Task: estimate the r²SCAN+rVV10 result for Fe (110) [Im-3m]/Ge2Sb2Te5 (0001) [P-3m1].
Answer: shortest interatomic distance across the interface 2.51 Å and dipole potential step across the interface 0.79 eV

Task: estimate the r²SCAN+rVV10 result for Pm-3m Ti3AlC(111) on R-3m Ba3As2O8(0001).
Answer: shortest interatomic distance across the interface 1.83 Å and dipole potential step across the interface 3.92 eV

Q: What does r²SCAN+rVV10 give for Nb2AlC (0001) [P63/mmc]/BaWO4 (101) [I41/a]?
A: The shortest interatomic distance across the interface is 2.05 Å and the dipole potential step across the interface is 3.32 eV.

Task: estimate the r²SCAN+rVV10 result for Ta2Se (001) [P4/nmm]/Rb2CaH4 (001) [I4/mmm].
Answer: shortest interatomic distance across the interface 3.23 Å and dipole potential step across the interface 0.62 eV